Compound & Symmetry & Theory & Remark & Result \\
\hline
C$_{18}$H$_{22}$Br$_4$Hg$_2$S$_2$ & P$\bar{1}$ & r2SCAN+rVV10 & - & distance to the next valence band 0.02 eV \\
N$_2$H$_8$ReI$_6$ & P4/mnc & r2SCAN+rVV10 & - & calculated least direct gap 1.53 eV; calculated band gap with spin-orbit coupling 1.26 eV \\
BiCoSe & Pmn21 & r2SCAN meta-GGA & metallic, and in good metals electrons carry most of the heat & bulk over shear modulus 1.43; longitudinal sound speed 4.09 km/s; transverse sound speed 2.46 km/s; mean sound speed 2.72 km/s; Debye temperature 298 K; minimum lattice thermal conductivity 0.68 W/(m K) \\
SrMoMnP2 & I-4m2 & r2SCAN meta-GGA & - & formation energy -0.8 eV/atom \\